DFT results

When MgZn2NiO4 (#65) is calculated with vdW-DF-cx+U+SOC, the magnetization M is 0.2 μ_B/atom.

We ran MACE-MPA-0 (machine-learned potential) on C_B in VW2B2 (#127) (1/12 substitution) and found that its substitutional energy is 1.7 eV.

We ran DFT-LDA on the (11-20) surface of CsRbO (R3m) (4.1 Å film) and found that its calculated band-gap energy is 0.8 eV.

When V_Mo⁰ in NbMoPt2Al4 (#25) (supercell size: 32 atoms) is calculated with GGA-PBEsol, the DOS near E_F (about ±0.4 eV) is 0.580 states/eV per atom.

We ran HSE06 hybrid DFT on V_Bi⁰ in RbGaBiH (#156) (supercell size: 36 atoms) (remark: doubtful) and found that its net spin magnetization integrated over the cell is 0.500 Bohr magnetons and its highest spin magnetic moment among all atomic sites is 0.042 Bohr magnetons.

When BaAgZn2 (R3m) is calculated with PET-OMAD-S (machine-learned potential) (remark: without LO-TO splitting), the maximum zone-center phonon frequency (no LO-TO splitting) is 181 cm-1.

When S_O (next to 3 Fe and 1 Zn) in Zn2VFe3O8 (#166) (1/16 substitution) is calculated with r2SCAN meta-GGA (remark: doubtful: the run may have ended in a false, metastable or unconverged electronic or spin state), the DOS near E_F (about ±0.4 eV) is 0.443 states/eV per atom, the spin polarization ratio near the Fermi energy is -17.83 %, the net spin magnetization integrated over the cell is 30.22 Bohr magnetons and the highest spin magnetic moment among all atomic sites is 3.975 Bohr magnetons.

When the (100) CdZn2O3 surface (#119) (film 8.3 angstroms in thickness) is calculated with GGA-PBEsol, the electron affinity (EA) is 5.0 eV.

We ran GGA-PBEsol on As substituting for Ge in Sn2GeSi9 (P3m1) (1 in 4) and found that its DOS near E_F (about ±0.4 eV) is 0.163 states/eV per atom.

We ran r2SCAN meta-GGA on a neutral Sr vacancy in CsSrF3 (P4/mbm) (30-atom cell, from the pure elements) and found that its formation energy E_f is 14.2 eV.

We ran GGA-PBEsol on Ba_K in KTe3O6F (#148) (1/4 substitution) and found that its substitutional energy is -1.0 eV.

When Zn7S4Se3 (#8) is calculated with HSE06 hybrid DFT, the calculated largest E_g near the Fermi energy is 2.704 eV and the calculated energy of the lowest unoccupied state relative to the highest occupied state is 2.704 eV.

When V_Ca⁰ in Ca2Pd9Sb4 (#164) (supercell size: 45 atoms, reference: pure elements) is calculated with GGA-PBEsol, the formation energy E_f is 2.5 eV.

We ran r2SCAN+SOC on Lu_V in B2 VRu (1/16 substitution) and found that its substitutional energy is 0.0 eV.

When the (010) Y6Bi5Te surface (#12) (film 6.6 angstroms in thickness) is calculated with HSE06 hybrid DFT, the DOS near E_F (about ±0.2 eV) is 0.418 states/eV per atom.

We ran vdW-DF2 on the (001) surface of Zr6N2O (Pnnm) (9.7 Å film) and found that its DOS near E_F (about ±0.2 eV) is 0.773 states/eV per atom.

When Ag_Ti in anatase titanium dioxide (1/10 substitution) is calculated with r2SCAN+D3(BJ), the net spin magnetization integrated over the cell is 1 Bohr magnetons and the highest spin magnetic moment among all atomic sites is 0.356 Bohr magnetons.

When the (010) Ta5Pd surface (#65) (film 20.2 angstroms in thickness) is calculated with EAM (force field), the surface energy per unit area is 2.2 J m-2.

When Se_O in rhombohedral silver fulminate (AgNCO) (1/6 substitution) is calculated with r2SCAN meta-GGA, the lattice parameter along the a axis is 15.58 angstrom, the length of lattice vector c is 5.784 angstrom, the mean distance between the dopant and the closest atom is 1.789 angstrom and the change in cell volume per atom is 5.108 %.

When V_Te⁰ (site 2 of 3) in Pt3PdTe8 (#12) (supercell size: 36 atoms) is calculated with r2SCAN meta-GGA, the DOS near E_F (about ±0.4 eV) is 0.411 states/eV per atom.

We ran rVV10 on a sheet of CoSeBr (C2/m) (1 layer) and found that its E_form is -0.4 eV/atom.

When N_O (next to 4 Mg and 2 Ni) in MgNiO2 (#47) (1/24 substitution) is calculated with r2SCAN+rVV10 (remark: doubtful: it includes the strain energy of another functional's geometry), the substitutional energy is 5.1 eV.

When Sb_Rh⁰ (4-fold site) in La2MnRh3Sb4 (#115) (supercell size: 30 atoms, reference: pure elements) is calculated with r2SCAN meta-GGA, the formation energy E_f is 2.1 eV.

We ran HSE03 on the (100) Ag2AlBSe4 surface (#82) (film 5.8 angstroms in thickness) and found that its calculated smallest direct gap is 2.364 eV.

We ran r2SCAN meta-GGA on Cl_Te (next to 1 Cd and 3 Zn) in Cd3HgZn2Te6 (#6) (1/12 substitution) and found that its lattice parameter along the a axis is 7.883 angstrom, its b-axis lattice constant is 4.564 angstrom, its length of lattice vector c is 11.07 angstrom, its average of the 4 shortest interatomic distances from the doping site is 2.831 angstrom and its change in cell volume per atom is 0.840 %.

When Ga5N2P2Sb (#160) is calculated with r2SCAN meta-GGA, the atomic volume is 18 Å³ per atom.

We ran BEEF-vdW on Si2OSe3 (C2/m) and found that its conduction-band effective mass is 0.89 m_e.

When the (11-20) SrMnTeO6 surface (#149) (film 7.6 angstroms in thickness) is calculated with HSE06 hybrid DFT, the ionization energy is 7.4 eV.

When RuPt4Pd (#123) is calculated with GGA-PBEsol, the atomic volume is 15 Å³ per atom.

We ran GGA-PBEsol on the (100) RuCo2Ni2 surface (#12) (film 10.8 angstroms in thickness) and found that its WF is 5.0 eV.

We ran MACE-MPA-0 (machine-learned potential) on the (11-20) In3Ga2PSb4 surface (#160) (film 6.6 angstroms in thickness) and found that its surface energy per unit area is 0.3 J m-2.

We ran r2SCAN meta-GGA on Cs substituting for Ba (site 1 of 2) in BaBr2 (P31m) (1 in 9) and found that its lattice parameter along the a axis is 8.589 angstrom, its length of lattice vector c is 4.929 angstrom, its average of the 9 shortest interatomic distances from the doping site is 3.524 angstrom and its change in cell volume per atom is 2.203 %.